## gas-phase protolysis MoO2Br2 + (CH3)2NNH2 → MoO2(CH3N(CH3)NH)Br + HBr
r²SCAN-D4//ωB97X-D3(BJ) results
remark: the same calculation in ωB97M-V missed its lab check on transition metals' reaction enthalpies
enthalpy of reaction at 298 K: 3.7 kJ mol⁻¹

## the gas-phase oxidative addition RhH(CO)3 + HI → RhH2I(CO)3
r²SCAN-D4//ωB97X-D3(BJ) results
remark: the same calculation in ωB97M-V missed its lab check on transition metals' reaction enthalpies; the path may end in a higher isomer of the product
enthalpy of reaction at 298 K: -86.4 kJ mol⁻¹

## gas-phase reaction GaMe2(NiPr2) → GaMe2(NHiPr) + propene
CCSD(T)//PBE0-D3(BJ) results
remark: not checked against measurements
reaction enthalpy at 298 K: 61.6 kJ mol⁻¹

## the gas-phase reaction AsH2(NHtBu) → AsH + tBuNH2
PBE0-D3(BJ) results
remark: not checked against measurements
reaction enthalpy at 298 K: 120.0 kJ mol⁻¹
entropy of reaction at 298 K and 1 bar: 151 J/(mol K)

## gas-phase reaction In(OMe)3 + H2O → In(OH)(OMe)2 + MeOH
ωB97M(2)//PBE0-D3(BJ) results
remark: not checked against measurements
reaction enthalpy at 298 K: -4.9 kJ mol⁻¹

## gas-phase reaction SnMe(NMe2)3 + HF → SnF(NMe2)3 + CH4
ωB97M-V//PBE0-D3(BJ) results
remark: not checked against measurements
reaction enthalpy at 298 K: -84.5 kJ mol⁻¹
reaction Gibbs free energy at 298 K and 1 bar: -84 kJ mol⁻¹
reaction Gibbs free energy at 500 K and 1 bar: -83 kJ mol⁻¹
reaction Gibbs free energy at 700 K and 1 bar: -82 kJ mol⁻¹

## the gas-phase abstraction Pt(MeCp)(CH3)3 + CH3 → Pt(MeCp)(CH2)(CH3)2 + CH4
PW6B95-D3(BJ)//ωB97X-D3(BJ) results
remark: the same calculation in ωB97M-V missed its lab check on transition metals' reaction enthalpies
enthalpy of reaction at 298 K: -25.9 kJ mol⁻¹

## gas-phase reaction YCp3 + H2O → YCp2(OH) + CpH
ωB97M(2)//PBE0-D3(BJ) results
remark: not checked against measurements
reaction enthalpy at 298 K: 27.2 kJ mol⁻¹

## gas-phase reaction Al(C2H5)2(MeCp) → Al(C2H5)(MeCp) + C2H5
r²SCAN-D4//PBE0-D3(BJ) results
remark: not checked against measurements
reaction enthalpy at 298 K: 267.9 kJ mol⁻¹

## the gas-phase oxidative addition Ir(C2H4)(acac) + HCl → IrH(C2H4)(acac)Cl, acac: acetylacetonate
PW6B95-D3(BJ)//ωB97X-D3(BJ) results
remark: the same calculation in ωB97M-V missed its lab check on transition metals' reaction enthalpies
enthalpy of reaction at 298 K: -190.8 kJ mol⁻¹

## gas-phase reaction SiH3Cl + HF → SiH3F + HCl
r²SCAN-D4//PBE0-D3(BJ) results
reaction enthalpy at 298 K: -36.8 kJ mol⁻¹

## gas-phase reaction SnCl4 + H2S → SnCl3(SH) + HCl
r²SCAN-D4//PBE0-D3(BJ) results
remark: not checked against measurements
reaction enthalpy at 298 K: 17.4 kJ mol⁻¹

## gas-phase reaction OCHCHCO → OCCHCO + H
optB88-vdW//PBE0-D3(BJ) results
remark: not checked against measurements
reaction enthalpy at 298 K: 352.4 kJ mol⁻¹

## Si(CH3)3(N(CH3)2) + SiH2Cl2 → SiCl(CH3)2(N(CH3)2) + SiH2ClCH3 (gas phase, ligand exchange)
r²SCAN-D4//ωB97X-D3(BJ) results
remark: not checked against measurements
enthalpy of reaction at 298 K: -35.6 kJ mol⁻¹

## homogeneous gas reaction in which Nb(CH3O)5 and BH3 swap ligands to yield NbH(CH3O)4 and BH2OCH3
PBE0-D3(BJ)//ωB97X-D3(BJ) results
remark: not checked against measurements
enthalpy of reaction at 298 K: -42.8 kJ mol⁻¹

## the gas-phase reaction Sc(NMe2)3 + NH3 → Sc(NH2)(NMe2)2 + HNMe2
PBE0-D3(BJ) results
remark: not checked against measurements
reaction enthalpy at 298 K: -0.6 kJ mol⁻¹
entropy of reaction at 298 K and 1 bar: 30 J/(mol K)

## gas-phase reaction GeH3(OiPr) → GeH2 + iPrOH
r²SCAN-D4//PBE0-D3(BJ) results
remark: not checked against measurements
reaction enthalpy at 298 K: 185.2 kJ mol⁻¹

## gas-phase reaction CH3C(O)OH + Si(NH2)(OSiH3)3 → NH3 + Si(OSiH3)3(OC(O)(CH3)), second reactant: a molecular model of an amino group on oxide; surface modeled: silicon oxynitride
ωB97M-V//ωB97X-D3(BJ) results
remark: not checked against measurements
enthalpy of reaction at 298 K: -46.1 kJ mol⁻¹
Δ_rG(100 °C, 1 bar): -28.8 kJ mol⁻¹
Δ_rG(200 °C, 1 bar): -24.3 kJ mol⁻¹
Δ_rG(300 °C, 1 bar): -19.8 kJ mol⁻¹
Δ_rG(400 °C, 1 bar): -15.2 kJ mol⁻¹

## the gas-phase reaction RuCp2 + Si(OH)3(Si(OH)3) → Ru(Si(OH)3)Cp + Si(OH)3(cyclo[CHCHCHCHCH]), second reactant: a molecular model of an oxygen vacancy, which is an Si-Si bond; surface modeled: silica
PBE0-D3(BJ)//ωB97X-D3(BJ) results
remark: not checked against measurements; the new group bends back onto the metal, which a surface may not allow
enthalpy of reaction at 298 K: 282.5 kJ mol⁻¹

## HfF4 + SiH2 → Hf(SiH2F)F3 (insertion, gas phase)
PBE0-D3(BJ)//ωB97X-D3(BJ) results
remark: the same calculation in ωB97M-V missed its lab check on transition metals' reaction enthalpies
enthalpy of reaction at 298 K: -134.1 kJ mol⁻¹

## TaBr5 + SiH2 → Ta(SiH2Br)Br4 (insertion, gas phase)
PW6B95-D3(BJ)//ωB97X-D3(BJ) results
remark: the same calculation in ωB97M-V missed its lab check on transition metals' reaction enthalpies; the bond is only partly broken in the product
enthalpy of reaction at 298 K: -223.8 kJ mol⁻¹

## the gas-phase insertion AlCl3 + SiH2 → Al(SiH2Cl)Cl2
CCSD(T)//ωB97X-D3(BJ) results
enthalpy of reaction at 298 K: -162.6 kJ mol⁻¹

## gas-phase reaction Sn(tBu)(NMe2)3 → SnH(NMe2)3 + Me2C=CH2
PBE0-D3(BJ) results
remark: not checked against measurements
reaction enthalpy at 298 K: 95.9 kJ mol⁻¹
entropy of reaction at 298 K and 1 bar: 182 J/(mol K)

## gas-phase ligand exchange InCp + AlH3 → InH + AlH2Cp
r²SCAN-D4//ωB97X-D3(BJ) results
remark: not checked against measurements
enthalpy of reaction at 298 K: 81.2 kJ mol⁻¹